With rev-vdW-DF2, we obtain for solid Cu(C5H2F7N2)2 (C5H2F7N2 has SMILES N=C(C(F)=C([NH-])C(F)(F)F)C(F)(F)F) (4 formula units per primitive cell of the P21/c molecular crystal) (remark: this method missed its lab check on differences between like compounds; this functional's sublimation energies depend on the pseudopotentials) a sublimation enthalpy at 298 K of 112.2 kJ/mol.
With PBE0-D4//rev-vdW-DF2, we obtain for the sublimation 1/2 Au2(C10H17N2)2(s) → AuC10H17N2(g) (C10H17N2 has SMILES CC1(C)CC2CC(C)(C)[N-]C2=N1) (Pbca molecular crystal, 4 f.u. per primitive cell) (remark: the same calculation in rev-vdW-DF2 missed its lab check on differences between like compounds) a sublimation enthalpy at 298 K of 348.9 kJ/mol.